DFT results

Within HSE06 hybrid DFT, tetragonal AsHf2SbTi2 (I4mm) is found to have a DOS within ~0.4 eV of E_F of 0.435 states/eV per atom. Within r2SCAN meta-GGA, tetragonal Ge4IrPd (P4/mmm) (fixed IrNiGe4 cell) is found to have a mean NN distance of 2.504 angstrom and a Pd-site bond length averaged over the 8 nearest neighbours of 2.514 angstrom. arsenopyrite-type IrN2 ((010) plane strained biaxially by -2.4%) was studied in CHGNet 0.3.0 (machine-learned potential) (remark: doubtful), where its softest optical mode frequency at q = 0 (negative if unstable) equals 81.44 cm^-1. Within vdW-DF, cubic Ag5Ba (F-43m) is found to have a softest optical mode frequency at q = 0 (negative if unstable) of 50.19 cm^-1. Within r2SCAN meta-GGA, hexagonal AsBa2Li2P (P-6m2) is found to have a directionally averaged lattice thermal conductivity κ_L at 300 K of 2.301 W/m-K, a phonon thermal conductivity κ_ph in the plane normal to c at 300 K of 2.434 W/m-K and a κ_l,avg (300 K, no isotope scattering) of 2.326 W/m-K. trigonal AlAsGa3N3 (P3m1) was studied in BLYP, where its V/N equals 15 Å³/atom. Within DSH, Pb4Cd2Se5Te (P-3m1) (+1.5% biaxial strain in the (0001) plane, other dimensions held) is found to have a calculated band gap of 0.8 eV. Within DFT (PBEsol), tetragonal Co2CsP2 (I4/mmm) (+1.6% [001] uniaxial strain, lateral dimensions fixed) is found to have a DOS within ~0.2 eV of E_F of 0.433 states/eV per atom, an E(ε) − E(0) of 1.267 meV/atom and a uniaxial tensile stress (negative in compression) of 1.334 GPa. rhombohedral AgHg3Mg2 (R-3m) was studied in r2SCAN meta-GGA, where its density ρ equals 9.632 g/cm3, its mean NN distance equals 2.951 angstrom, its length of lattice vector a equals 5.789 angstrom, its length of lattice vector c equals 13.51 angstrom and its average distance from Hg to its 6 nearest neighbors equals 2.864 angstrom. Within r2SCAN meta-GGA, orthorhombic BiCa2Sb2 (Immm) is found to have a length of lattice vector a of 4.368 angstrom, a b of 7.762 angstrom, a length of lattice vector c of 8.993 angstrom, a density ρ of 5.801 g/cm3 and a mean NN distance of 3.208 angstrom. Within DFT (PBEsol), monoclinic Bi2FO4Tl (C2/m) is found to have an average electron effective mass of 0.55 m₀. Within OFR2, hexagonal AsGeLa2Pd2 (P-6m2) (pressurized to 2 GPa) is found to have a V/N of 22 Å³/atom.